First-principles data

orthorhombic hafnium titanium nitride HfTiN2 (Pmmn) (under biaxial strain of -2% in the (001) plane) was studied in PBEsol, where its calculated band gap equals 0.00 eV. Within r2SCAN+D3(BJ), 2H-InAs is found to have a shear modulus (Hill average) of 28.57 GPa, a Young's modulus (Hill average) of 73.86 GPa, an elastic constant C11 of 101.2 GPa, an elastic constant C12 of 44.02 GPa and an elastic constant C13 of 31.54 GPa. As measured, InAs (F-43m) has a shear modulus of 30.5 GPa (isotropic average) and a Young's modulus of 74 GPa.